formula	symmetry	system	theory	remark	energy of formation [eV]
CaPb4S5	#71	neutral S vacancy defect (site 1 of 3), 30-atom host supercell, chemical potentials taken from the elemental phases	HSE	doubtful: it includes the strain energy of another functional's geometry	2.90
Ni3GeSe4	I-42m	neutral Ni vacancy (site 2 of 2), 32-atom cell, from the pure elements	GGA-PBEsol	-	0.41
Cd3HgTe4	#25	neutral Te vacancy defect (next to 3 Cd and 1 Hg), 32-atom host supercell, chemical potentials taken from the elemental phases	HSE	-	2.06
Mo2Se5Ta2Te3	#156	neutral Ta-on-Mo antisite (next to 6 Se), 36-atom host supercell, chemical potentials taken from the elemental phases	rVV10	-	-0.63
AlBP2	#31	neutral Al interstitial, 32-atom host supercell, chemical potentials taken from the elemental phases	GGA-PBEsol	-	2.01
HfNb3V2N6	P3m1	neutral V vacancy (site 1 of 2), 48-atom cell, from the pure elements	r2SCAN+D3(BJ)-ATM+SOC	-	3.31
Cl6LiRb2Ti	#164	neutral Rb interstitial, 30-atom host supercell, chemical potentials taken from the elemental phases	LDA	doubtful: it includes the strain energy of another functional's geometry	-0.65
Pt2Ni12Si7	P-6	neutral Pt vacancy (site 1 of 2), 42-atom cell, from the pure elements	MACE-MPA-0 (machine-learned potential)	-	1.09
Cu4Si4Yb3	#12	neutral Yb vacancy defect (12-fold site), 33-atom host supercell, chemical potentials taken from the elemental phases	HSE	doubtful: it includes the strain energy of another functional's geometry	3.15
HfN2Zr	#187	neutral Zr vacancy defect, 48-atom host supercell, chemical potentials taken from the elemental phases	HSE	doubtful: it includes the strain energy of another functional's geometry	4.25
C2SbSnZr4	#187	neutral Zr vacancy defect (site 1 of 2), 32-atom host supercell, chemical potentials taken from the elemental phases	GGA-PBEsol	doubtful	4.33
Al4Ca2CuPt3	#115	neutral Ca-on-Pt antisite (5-fold site), 30-atom host supercell, chemical potentials taken from the elemental phases	MACE-MPA-0 (machine-learned potential)	-	4.32
CGa2Mn2Y	#123	neutral Mn vacancy defect, 24-atom host supercell, chemical potentials taken from the elemental phases	r2SCAN+rVV10	-	2.84
ScCu2Zn10	P-1	neutral Cu vacancy, 26-atom cell, from the pure elements	LDA	doubtful: it includes the strain energy of another functional's geometry	1.14
CeCu2Si2	#139	neutral Cu-on-Ce antisite, 25-atom host supercell, chemical potentials taken from the elemental phases	SevenNet-0 (machine-learned potential)	-	3.81
TaNb2CN2	P3m1	neutral C vacancy (site 1 of 2), 48-atom cell, from the pure elements	r2SCAN+SOC	doubtful: it includes the strain energy of another functional's geometry	1.78
HfPt12Sc3	#123	neutral Pt vacancy defect (site 1 of 5), 32-atom host supercell, chemical potentials taken from the elemental phases	r²SCAN	-	2.27
CaLa2Cu2Al7	C2/m	neutral Cu-on-La antisite, 36-atom cell, from the pure elements	r2SCAN+rVV10	-	2.35
S3Sc4Se	#221	neutral Se vacancy defect, 32-atom host supercell, chemical potentials taken from the elemental phases	rSCAN	doubtful: it includes the strain energy of another functional's geometry	3.40
GeKLaS4	#4	neutral S interstitial, 28-atom host supercell, chemical potentials taken from the elemental phases	vdW-DF3-opt1	doubtful: it includes the strain energy of another functional's geometry	0.29
Au7Ca	#225	neutral Ca-on-Au antisite (next to 12 Au), in the calcium-rich limit, using a cell of 32 atoms	GGA-PBEsol	doubtful	-2.38
Y2AuIn8	P4/mmm	neutral Y interstitial, 33-atom cell, from the pure elements	GGA-PBEsol	doubtful	-0.22
As2Ge2HfZr	#99	neutral Hf-on-Zr antisite, 24-atom host supercell, chemical potentials taken from the elemental phases	SCAN+rVV10	doubtful: it includes the strain energy of another functional's geometry	0.39
Sc3Y5	#99	neutral Sc vacancy defect (next to 4 Sc and 8 Y), in the yttrium-rich limit, using a cell of 32 atoms	HSE	doubtful: it includes the strain energy of another functional's geometry	1.95